Computed values

## Ba<sub>2</sub>InO<sub>5</sub>Sc (space group Ima2)
r2SCAN meta-GGA results
formation energy: -2.9 eV per atom

## 0.8 µm AlAs film with a doping density of 5 × 10^15 cm^-3
DFT (PBEsol) results
mixing energy relative to the binary end members: 0.0 meV per atom

## Ni<sub>2</sub>RbSe<sub>2</sub> (001) surface (space group I4/mmm)
DFT (PBE) results
surface energy: 0.3 J/m^2

## AsPdSc (0001) surface (space group P6<sub>3</sub>mc)
r²SCAN+rVV10 results
surface energy: 1.7 J/m^2

## HgO<sub>2</sub>Sr (space group R-3m), strontium-site sodium
r²SCAN, against HSE06's band edges results
E<sub>A</sub> − E<sub>V</sub> of the dopant: 0.85 eV
depth ΔE of the deepest defect level from the closer of E<sub>c</sub> and E<sub>v</sub>: 0.85 eV

## GaPt<sub>3</sub>Rh<sub>2</sub> (space group C2/m)
r2SCAN meta-GGA results
magnetic moment per atom: 0.0 Bohr magnetons per atom

## ordered Cs<sub>0.5</sub>Li<sub>0.5</sub>H (space group Fd-3m)
HSE06 hybrid DFT results
calculated smallest valence-to-conduction band separation at the same k-point: 4.61 eV

## Li<sub>6</sub>O<sub>2</sub>Te (space group Fd-3m)
r2SCAN meta-GGA results
volume per atom: 13 Å^3/atom

## YSeCl (space group Pmmn)
r²SCAN+rVV10 results
calculated bandgap energy: 2.7 eV

## beryllium aluminate (01-11) surface (space group P-3m1)
r2SCAN meta-GGA results
remark: may be polar
surface energy: 2.2 J/m^2

## NbPS (space group Immm)
DFT (PBE) results
magnetic moment per atom: 0.0 Bohr magnetons per atom

## Bi2AcO4I (space group P4/mmm)
r2SCAN meta-GGA results
remark: no self-trapped carrier was found
electron self-trapping energy: 0.00 eV

## BaH<sub>3</sub>Na (space group Pnma)
r2SCAN meta-GGA results
mass per unit volume: 3.35 g cm⁻³
ΔE vs. competing phases: 23 meV per atom
crystal binding energy relative to isolated atoms: 2.50 eV per atom

## Al<sub>4</sub>As<sub>3</sub>Sb on −1.2%-strained Ge<sub>3</sub>Sn (anion first)
PBE results
remark: positive if it keeps its carrier in the second material
valence band edge offset: 0.785 eV
CBO: 0.750 eV

## AlPd<sub>2</sub>Sr<sub>2</sub> (111) surface (space group Fdd2), another cut
r2SCAN meta-GGA results
surface energy: 0.8 J/m^2

## IrZr<sub>2</sub> (space group I4/mmm)
DFT (PBE) results
magnetic moment per atom: 0.0 Bohr magnetons per atom